DFT results

When a neutral Nb(Ta) center in TaNbW₆ [#123] (calculated in a cell of 32 atoms) is calculated with r2SCAN, the mean outward shift of the defect site's first shell of neighbours is -0.003 Å and the largest shift of a host atom is 0.004 Å.
When a neutral Vac(V) center (site 3 of 7) in V₁₃Pd₃ [#38] (calculated in a cell of 32 atoms) is calculated with r2SCAN, the mean outward shift of the defect site's first shell of neighbours is -0.021 Å and the largest shift of a host atom is 0.108 Å.
When neutral vanadium on the Ti site in TiV₂Ru [#216] (32-atom host supercell, chemical potentials taken from the elemental phases) is calculated with PET-OMAD-S (machine-learned potential), the formation energy is 0.0 eV.
When the (110) surface of Sn2OFBr [Cmme] (7.7 Å film) is calculated with HISS, the ionization energy is 5.9 eV.
We ran r2SCAN on a neutral V(Ir) center (11-fold site) in HfIr₆Si₄ [#187] (33-atom host supercell, chemical potentials taken from the elemental phases) and found that its formation energy is 1.3 eV.
When the (001) surface of Mg2Ga2Al3 [C2/m] (13.3 Å film) is calculated with r2SCAN, the mean distance to the nearest neighbour is 2.676 Å, the distance between the film's outermost nuclei is 11.64 Å and the shortest distance between two atoms is 2.548 Å.
We ran AM05 on Ni substituting for Al in AgZn2AlSe4 [I-42m] (1 in 5) (remark: doubtful: it includes the strain energy of another functional's geometry) and found that its substitution energy is 2.8 eV.
We ran r2SCAN on a neutral V(Ir) center in Ru₄Ir [#166] (calculated in a cell of 35 atoms) and found that its mean outward shift of the defect site's first shell of neighbours is -0.019 Å and its largest shift of a host atom is 0.037 Å.